Computed values

DFT (r2SCAN) run on KDy(CO3)2 [C2/c] (remark: 4f levels left out) finished: computed min. direct gap = 4.96 eV
PBEsol on HSE06 bands + spin-orbit coupling run on GeS2 [I-42d], CB electrons finished: a-axis drift mobility (300 K) = 12 cm²/(V s), drift mobility along the c axis at 300 K = 20 cm²/(V s)